crystal & symmetry & system & method & remark & result \\
\hline
Zr4Al3(10-11) surface Zr vacancy (P6/mmm, Al/Zr-terminated) & - & most stable of the surface-atom displacements tried in the original surface cell & DFT (PBEsol) & not checked against measurements & effective formation energy for the stoichiometric composition of the bulk at 300 °C, relative to that bulk 0.83 eV \\
AlRu & Pm-3m, cubic & Al_Ru-V_Ru pair & DFT (r2SCAN) & this method missed its lab check on diffusion in compounds; uses lower magnetic states in which it wasn't relaxed & effective defect formation energy in the stoichiometric compound at 300 °C 2.30 eV \\